{"compound": "Cu3Ge", "space_group": "No. 194", "method": "PBEsol+D3(BJ)", "remark": "doubtful: it includes the strain energy of another functional's geometry", "formation energy [eV per atom]": -0.05}
{"compound": "Li2CdGeS4", "space_group": "No. 42", "method": "r2SCAN", "lattice constant a [Å]": 7.830, "lattice constant b [Å]": 7.842, "lattice constant c [Å]": 11.01, "density [g/cm³]": 3.213, "mean distance to the nearest neighbour [Å]": 2.311, "mean distance from Cd to its 4 nearest neighbours [Å]": 2.564}
{"compound": "Y7Pd2S2", "system": "(010) film, ~15 Å thick, indexed on the ordered crystal's axes, outermost Y replaced by La", "method": "SG4", "computed band gap [eV]": 0.00}
{"compound": "FeAlGe", "space_group": "No. 129", "system": "point defect Ga_Al, 1-in-8 replacement", "method": "PBEsol", "lattice constant a [Å]": 3.919, "lattice constant c [Å]": 5.460, "mean distance from the doped site to its 10 nearest neighbours [Å]": 2.658, "change in volume per atom [%]": 0.073}